First-principles data

PBEsol+DMFT predicts that PdMnNi3 (#44) has a calculated band gap of 0.00 eV. r2SCAN predicts that a Ge dopant on an Al site in Fe2Al3Si (#227) (1 out of 12) has a lattice constant a of 10.68 Å, a mean distance from the doped site to its 14 nearest neighbours of 2.770 Å and a change in volume per atom of 0.238 %. r2SCAN predicts that TiNiCuAl (Imm2) has a density of states within about 0.4 eV of the Fermi level of 0.488 states/eV per atom, a shear modulus (Hill average) of 71.00 GPa, a Young's modulus (Hill average) of 186.4 GPa, a Poisson's ratio (Hill average) of 0.312, a longitudinal speed of sound in a polycrystal of 6.404 km/s and a transverse speed of sound in a polycrystal of 3.345 km/s. PBEsol gives the (110) surface of Eu2RuH6 (Fm-3m) (5.2 Å film) a distance between the film's outermost nuclei of 4.635 Å and a shortest distance between two atoms of 1.698 Å. r2SCAN gives an atomically thin sheet of Hf3Ti2S10 a lattice constant a of 3.573 Å, a lattice constant b of 15.51 Å and a height between the outermost atoms of 2.932 Å. r2SCAN gives a neutral Ta-site vacancy (site 1 of 2) in Ti2CrTa3C6 (#12) (24-site supercell) a density of states within about 0.4 eV of the Fermi level of 0.281 states/eV per atom, a spin polarisation near the Fermi level of 29.40 %, a net spin moment of the cell of 3.169 μB and a largest spin moment on one atom of 1.956 μB. r2SCAN+SOC predicts that the (100) facet of IrB (#129) (thickness t = 4.3 Å) (remark: doubtful) has a density of states within about 0.2 eV of the Fermi level of 0.519 states/eV per atom. PBEsol gives a P dopant on a Te site in Zr7Te (#225) (1 out of 4) a substitution energy of 0.09 eV. r2SCAN predicts that I substituting for Te in Pd5Ag2Te (I4mm) (1 in 4) has a substitution energy of 1.54 eV. LDA gives MnSnS4 (#10) a volume of 18.4 Å³/atom. evGW0@r2SCAN gives a P dopant on a S site in KN2O2SF5 (#11) (1 out of 4) (remark: doubtful) a calculated widest gap near the Fermi level of 4.524 eV. r2SCAN predicts that the (110) facet of ZrTi2Mn (#123) (thickness t = 8.5 Å) has a work function of 4.10 eV. PET-OMat-S (machine-learned potential) predicts that Ta2Co3Sn (#194) has a bulk modulus of 195 GPa. r2SCAN predicts that a Mg dopant on a Bi site in Ba2BiNbO6 (#15) (1 out of 4) has a lattice constant a of 8.447 Å, a lattice constant b of 8.494 Å, a lattice constant c of 8.455 Å, a mean distance from the doped site to its 6 nearest neighbours of 2.208 Å and a change in volume per atom of -3.751 %. MACE-MPA-0+D3(BJ) (machine-learned potential) gives a neutral O-site vacancy (site 3 of 3) in BiGaO3 (#26) (30-atom supercell, elemental reference states) a formation energy of 3.73 eV. r2SCAN+D3(BJ) gives neutral interstitial N in Hf2MoN3 (#187) (48-atom supercell, elemental reference states) (remark: doubtful: it includes the strain energy of another functional's geometry) a formation energy of 1.74 eV. PBEsol gives a neutral Ca-site vacancy in Ca2Ir2Al3 (#12) (28-atom supercell, elemental reference states) a formation energy of 3.01 eV. r2SCAN gives AlGa4P2As3 (#8) a formation energy of -0.52 eV/atom. LDA gives V3Se4 (#12) (remark: not the ground state) a density of states within about 0.2 eV of the Fermi level of 0.562 states/eV per atom, a spin polarisation near the Fermi level of 11.24 % and a largest spin moment on one atom of 1.673 μB. HSE12 predicts that a neutral Hf-on-Cd antisite defect (site 3 of 3) in Cd3Ga2HfO8 (#8) (28-site supercell) has a calculated widest gap near the Fermi level of 2.174 eV and a calculated gap between filled and empty levels of 1.215 eV. PBEsol gives a neutral Rh-on-Ir antisite defect in Ti4IrRh (#123) (24-atom supercell, elemental reference states) a formation energy of 0.22 eV. PBEsol gives a Nb dopant on a Hf site in HfTi4C2N3 (#107) (1 out of 5) a substitution energy of 1.12 eV. HSE06 predicts that an In dopant on a Si site in MgSiO3 post-perovskite (1 out of 12) (remark: doubtful: it includes the strain energy of another functional's geometry) has a substitution energy of 7.66 eV. HSE06 predicts that F substituting for O (site 2 of 4) in CaMnGe2O7 (C2) (1 in 21) has a calculated widest gap near the Fermi level of 2.754 eV, a calculated gap between filled and empty levels of 2.754 eV, a net spin moment of the cell of 10 μB and a largest spin moment on one atom of 3.468 μB.